- bare TiN(100) slab, reaction tBuCOOH → O2CtBu* + H* (by O-H scission, with the H going to the surface's N; tBuCOOH = pivalic acid), slab cell with a surface area of 1.16 nm²: r²SCAN+rVV10 newly formed H-N bond length in the product 1.02 Å